Calculated properties

According to r2SCAN + SOC, RbLi₂BN₂ (I4/mmm) has a valence-band spin-splitting energy of 0.00 meV, a linear spin-splitting coefficient for holes of 0.00 eV Å, a conduction-band spin splitting of 0.00 meV and a spin-splitting parameter α of the conduction band of 0.00 eV Å.

According to DFT (r2SCAN), monoclinic LaInS$_{3}$ (P2$_{1}$/m, #11) has an EFG V$_{zz}$ (La) of 9.96 ×10²¹ V/m², an asymmetry parameter of the electric field gradient at La of 0.81, a size of the La NMR quadrupolar coupling C$_{Q}$ of 49.6 MHz, a highest La NQR frequency of 9.88 MHz, an EFG V$_{zz}$ (In) of -9.72 ×10²¹ V/m² and an asymmetry parameter of the electric field gradient at In of 0.24.